Computed values

Crystal; System; Functional; Remark; Molecular E_ads, negative for exothermic adsorption [eV]
amorphous SiO2 surface bearing 4.1 OH groups per nm²; "MoCl5 adsorbed on a full inhibitor layer of butyl(dimethylamino)dimethylsilane (bound by SiMe2(nBu)(NMe2) + H* → SiC6H15* + C2H7N; 2.1 per nm²), less one molecule per cell,, 1.45 nm² cell"; rev-vdW-DF2//r²SCAN+rVV10; "not checked against measurements; one patch of a glass that a learned potential made; the slab has a lower form"; -0.63